DFT results

formula, space group, system, theory, theoretical band-gap energy [eV], measured
ScGa2AlO6, R3, on the lattice of ScIn2AlO6, DFT (PBEsol), 2.9, -
t-zirconium(IV) oxide, -, -1.2% (110) biaxial strain, GW (G₀W₀@PBE), 5.4, "unstrained ZrO2 (tetragonal, P42/nmc): band gap 5.8 eV"
AuKC2N2, R-3, -, HSE06@PBE, 3.3, -
Ca3SnTi2O9, Cmmm, on the lattice of Pb3SnTi2O9, DFT (PBEsol), 2.4, -